- Cu (Fm-3m), solute Sb on the (111) surface, unreconstructed, with the A step (close-packed, with a square microfacet), on the vicinal (557) surface with terraces 12.4 Å wide, one Sb per 7.6 Å of step, with Sb in place of a step-edge Cu atom: DFT-PBEsol vertical distance above the unrelaxed step edge 0.26 angstrom, lateral offset from the unrelaxed step edge toward the lower terrace 0.08 angstrom, shortest antimony-copper distance 2.60 angstrom